Computed values

Compound	Space group	Case	Functional	Remark	Result
hydroxylated α-cristobalite SiO2(101) (single silanols, 4.9 OH/nm²)	-	band of the bend of OH bonded to Si (the 3rd highest in wavenumber of 3 such; one mode per cell) at the reacting site after the step O-H* + SiMe2(NMe2)2 → O-SiMe2(NMe2)* + HNMe2, 1.6 nm² cell	PBEsol	such values missed their lab check in r2SCAN+rVV10; the product may have lower forms	harmonic vibrational frequency 940 cm⁻¹
otherwise H-covered Si(001)-2×1	-	gain peak (mostly the symmetric B-H stretch of BH2 bonded to Ge and Si) in the infrared difference spectrum (after less before, reacting groups only, field normal to the surface, 20 cm-1 line width) of the step B2H6(g) → BH3* + BH3(g) (at the two atoms of one dimer (bare Si and bare Ge)), 2.4 nm² cell	r2SCAN+rVV10	the product may have lower forms	harmonic vibrational frequency 2528 cm⁻¹
4H-SiC	-	Ga_Si-H_i, 4H polytype, charge 0, C1 symmetry, local vibrational mode: the 3rd highest of 3, a bend or wag of H across its bond to C, in a phonon gap	RPBE at r2SCAN's lattice	its lab check passed, but had no case like this	harmonic frequency 652 cm⁻¹
a-HfO2 (6.7 OH/nm²)	-	band of the bend of OH bonded to two Hf (the 3rd highest in wavenumber of 5 such; 3 modes per cell), 1.2 nm² cell	rev-vdW-DF2	such values missed their lab check in r2SCAN+rVV10; one small patch, and a learned potential made the glass	harmonic band position averaged over modes with intensities as weights 777 cm⁻¹
periclase (MgO)	-	B_Mg-B_Mg, charge 0, C2 symmetry, local vibrational mode: the 3rd highest of 6, shared by the defect's B and B	RPBE at r2SCAN's lattice	its lab check passed, but had no case like this; the structure may be metastable in r2SCAN	harmonic frequency 820 cm⁻¹
hydroxylated alpha-Al2O3 (0001) carrying 15.3 × 10¹⁴ bridging OH/cm²	-	band of the O-H stretch of OH bonded to two Al (the higher in wavenumber of 2 such; 2 modes per cell) at the reacting site before the step O-H* + MoOCl4 → O-MoOCl3* + HCl, 1.4 nm² cell	PBEsol	such values missed their lab check in r2SCAN+rVV10	harmonic band position averaged over modes with intensities as weights 3757 cm⁻¹
β-Si3N4	P6_3/m	Al_Si-H_i, charge 0, C1 symmetry, local vibrational mode: the 3rd highest of 5, a bend or wag of H across its bond to N	PBEsol at r2SCAN's lattice	-	harmonic frequency 1210 cm⁻¹
gaseous MoF2Cl⁺	-	triplet, cation of: chlorodifluoromolybdenum	ωB97X-D3(BJ)	-	harmonic frequency 1 of 6 (lowest to highest) 66 cm⁻¹; harmonic frequency 2 of 6 (lowest to highest) 120 cm⁻¹; harmonic frequency 3 of 6 (lowest to highest) 197 cm⁻¹; harmonic frequency 4 of 6 (lowest to highest) 512 cm⁻¹; harmonic frequency 5 of 6 (lowest to highest) 790 cm⁻¹; harmonic frequency 6 of 6 (lowest to highest) 809 cm⁻¹
w-AlN	-	C_i, charge +4, C3v symmetry, local vibrational mode: the highest of 2, 2-fold degenerate	HSE06 at r2SCAN's lattice	-	harmonic frequency 1292 cm⁻¹